Crystal  System  Method  Remark  Average ECN of Ca  Average nearest-neighbor bond length of Ca [Å]  Average net Bader charge per Ca atom [e]  Nearest oxygen vacancy–calcium distance [Å]  Mean per-bond change in bond vector at large distances from the dopants [Å]
m-ZrO2 (-111) slab in vacuum (P21/c, 6 cation layers)  1 Zr replaced by Ca in the middle of the film, with 1 O vacancy, per 44 Å² cell, no adsorbates  r2SCAN+rVV10  not checked against measurements  5.9  2.291  1.58  1.98  0.05